Calculated properties

With PBEsol, we obtain for MgMn (space group Pm-3m) (on the lattice of LiMg) a DOS within ~0.2 eV of EF of 0.853 states/eV per atom, a ⟨vF⟩ of 4.408 10⁵ m/s, an electron spin polarization in an energy window around EF of -56.91 % and a highest spin moment of any atom of 3.885 μ_B.